| Formula | Symmetry | System | Theory | Product ρλ of resistivity and mean free path (constant mean free path, along a) [×10⁻¹⁶ Ω m²] | Product ρλ of resistivity and mean free path (constant mean free path, along c) [×10⁻¹⁶ Ω m²] | Product ρλ of resistivity and mean free path (constant mean free path, from the conductivity's mean over directions) [×10⁻¹⁶ Ω m²] |
|---|---|---|---|---|---|---|
| Mg2Ir5GeB2 | P4/mbm | r2SCAN structure | DFT-r2SCAN | 37.3 | 17.1 | 26.8 |
| Nb2CS MAX phase | - | r2SCAN-relaxed structure | DFT-r2SCAN | 9.09 | 28.8 | 11.8 |